Calculated properties

scheelite-type barium tungsten oxide(001) surface in #88 (terminated by 2 O, with BaW beneath, from the bulk band edges) was studied in r²SCAN, where its valence band maximum below the vacuum level equals 7.3 eV.

Within HSE, ordered GeTe0.5Se0.5(100) surface in #26 (terminated by a half layer of GeTe, with GeSe beneath, from the bulk band edges) is found to have a valence band maximum below the vacuum level of 4.6 eV.